Calculations on Ir2InPb in No. 123 (in the unit cell of Ir2InGa) with r2SCAN meta-GGA yield a lowest optical phonon frequency at Γ (imaginary shown as negative) of 99.13 cm-1.
With Stillinger-Weber (force field), we obtain for CdZn2HgSeTe3 in No. 8 (-1% (001) biaxial strain) a lowest optical phonon frequency at Γ (imaginary shown as negative) of 58.37 cm-1.
Calculations on Mg2Ni3Si Laves phase with mBEEF yield a V/N of 12.8 Å³ per atom.
Calculations on Ca2LaSe3 in Immm with HSE06 hybrid DFT yield a Debye temperature from elastic wave velocities of 301.2 K.
With PBEsol+D3(BJ), we obtain for Zn2Sn2P3Sb in No. 5 a ΔHf of -0.08 eV atom⁻¹.
With r2SCAN meta-GGA, we obtain for GaAl3BAs5 in R3m (+0.75% biaxial strain in the (0001) plane) a V/N of 21.4 Å³ per atom.
Calculations on Sc2ZrN3 in No. 71 (-1.5% strain applied along the [010] axis) with HSE06 hybrid DFT yield a lowest optical phonon frequency at Γ (imaginary shown as negative) of 219.1 cm-1.
With r2SCAN meta-GGA, we obtain for In4GaN4Sb in No. 160 a V/N of 18.0 Å³ per atom.
Calculations on CrSnS2 in No. 166 with MACE-MPA-0 (machine-learned potential) (remark: not the ground state) yield a ΔHf of -0.52 eV atom⁻¹.
Experimentally, MnS2 (Pa-3) has an ordered moment of 5 μB (for Mn, 4.2 K). With r2SCAN+rVV10, we obtain for MnS2 in No. 166 a maximum local spin moment of 3.108 μ_B.
With GGA-PBEsol, we obtain for Fe2MnPd in No. 65 (remark: not the ground state) a mean density of states in a window of roughly ±0.2 eV centred on EF of 1.502 states/eV per atom, a mean Fermi velocity ⟨vF⟩ of 2.017 10⁵ m/s, a spin polarization near EF of -2.59 % and a maximum local spin moment of 2.596 μ_B.
Calculations on W2O3 in No. 194 with rVV10 yield a V/N of 11.7 Å³ per atom.